α-aluminium oxide (space group No. 167), Hf_Al–N_O center, charge state -1, total spin 1/2, approximate point group C1 by hybrid DFT (HSE06) -> net spin on all the Al atoms 0.05 electrons, net spin on all the Hf atoms 0.64 electrons, net spin on all the N atoms 0.00 electrons, net spin on all the O atoms 0.31 electrons
aluminum nitride, Ti_Al–Zn_Al center, net charge -1, electron spin 1/2, roughly Cs local symmetry by DD-PBE0 on HSE06 geometries -> net spin on all the Al atoms 0.05 electrons, net spin on all the N atoms 0.07 electrons, net spin on all the Ti atoms 0.88 electrons, net spin on all the Zn atoms 0.00 electrons